According to DFT (r2SCAN), triclinic Li6Cl2I3Br (space group P1, No. 1) has a mean nearest-neighbour (NN) distance of bromine for a coordination number of 4 of 2.558 angstrom.

At the DFT (r2SCAN) level, Pb3S2BrCl (space group Cm) shows a mean nearest-neighbour (NN) distance of bromine for a coordination number of 4 of 3.190 angstrom and a mean nearest-neighbour (NN) distance of chlorine for a coordination number of 4 of 3.091 angstrom.

At the DFT (r2SCAN) level, triclinic TlAgNa2Br5Cl (space group P1, No. 1) shows a mean nearest-neighbour (NN) distance of bromine for a coordination number of 4 of 2.897 angstrom.

According to DFT (r2SCAN), orthorhombic PbSrBr3Cl (space group Pmm2, No. 25) has a mean nearest-neighbour (NN) distance of bromine for a coordination number of 4 of 3.176 angstrom.